formula; symmetry; method; cell volume per atom [Å3/atom]
Ta7Ni; Im-3m; EAM (force field); 17.2